First-principles data

Task: estimate the DD-r2SCAN result for palladium at a substitutional site (PdGe) in Ge (germanium) (ground-state structure at each charge state q) (remark: the spin is unsure).
Answer: lowest eigenvalue of the elastic dipole tensor in charge state -1, with the Fermi level at the VBM (positive for lattice expansion) -6.3 eV, P2 (principal elastic dipole components ordered P1 ≤ P2 ≤ P3, positive = expansive), q = -1, EF = E_VBM -1.6 eV and largest elastic dipole eigenvalue at charge -1, Fermi energy at the valence-band maximum (positive if the lattice expands) 7.6 eV

Q: What does harmonic transition-state theory on rev-vdW-DF2 give for the reaction SiHCl3* → SiHCl2* + Cl* on Co/Si-terminated CoSi(100) precovered with 3.4 CO per nm² (1.17 nm² cell) (remark: this method missed its lab check on clean surfaces' barriers; an adsorbed state may be short-lived; only an estimate, as no saddle converged)?
A: The log10 k_fwd (s⁻¹) at 200 °C is 9.3, the log10 k_fwd (s⁻¹) at 300 °C is 9.9 and the log10 k_fwd (s⁻¹) at 400 °C is 10.3.

Q: What does a collision-limit estimate on CCSD(T)//PBE0-D3(BJ) give for the gas-phase reaction CoCp(CO)(NH3) → CoCp(NH3) + CO (remark: not checked against measurements; a ground state's spin is unsure; the program warned about an electronic state)?
A: The log10 of an upper bound on the high-pressure rate constant in s⁻¹ at 200 °C is 5.3, the log10 of an upper bound on the high-pressure rate constant in s⁻¹ at 300 °C is 7.3 and the log10 of an upper bound on the high-pressure rate constant in s⁻¹ at 400 °C is 8.8.

Task: estimate the r2SCAN+rVV10 result for a shorted capacitor of polar (Pca21) Hf0.5Zr0.5O2 (001) between Ti-ended TiN(111) electrodes (8 cation planes thick, ordered alloy, rock-salt TiN strained to fit the film, abrupt single-domain model, polarization counted from cubic fluorite, with 1/2 H added for each outermost cation at its top interface, at the top electrode) (remark: this method missed its lab check; includes any change in the interface's bonding).
Answer: n-type Schottky barrier for P away from the electrode relative to P toward it -0.47 eV and effective electrode screening length (λ_eff) -0.039 angstrom

Q: What does r²SCAN give for the Cu_Si substitutional defect at the (114) symmetric [1-10]-tilt grain boundary in C11b WSi2 (solute at the Si site with the most free volume, 1 atom per 0.82 nm²) (remark: not checked against measurements)?
A: The segregation energy relative to a substitutional site in bulk WSi2 (negative = favorable segregation) is -0.21 eV.

Task: estimate the GGA-PBEsol result for the band of the antisymmetric C-H stretch of CH2 bonded to C and Ir (one mode per cell) at the reacting site after the step Ru(EtCp)2 → C14H17Ru* + H* (Ru(EtCp)2 dissociates at a C-H bond of an ethyl's CH3) on bare Ir(111) (1.0 nm² cell) (remark: not checked against measurements; the product may have lower forms).
Answer: infrared intensity I⊥ (per cell, field perpendicular to the surface plane) 0.5 km/mol

Q: What does PW6B95-D3(BJ)//ωB97X-D3(BJ) give for the product complex of the gas-phase ligand exchange Co(tmeda)Cl2 + AlI3 → Co(tmeda)ClI + AlClI2 (quartet; tmeda: tetramethylethylenediamine) (remark: not checked against measurements)?
A: The relative enthalpy at 298 K (vs. separated reactants) is -160.9 kJ/mol.

Task: estimate the LAK with a full core hole on r2SCAN geometries result for an O atom (neighbours In at 2.04 Å (which has 5 O), In at 2.08 Å (5 O), In at 2.20 Å (6 O)) in amorphous In-Zn mixed oxide with a molar In-to-Zn ratio of 5:1 (defect-free quenched configuration #5, spectral broadening 1 eV, measured ZnO peak used as the energy calibration standard) (remark: such values missed their lab check; a learned potential made the glass).
Answer: O K-edge XAS peak position (5th of 5 peaks) 547.0 eV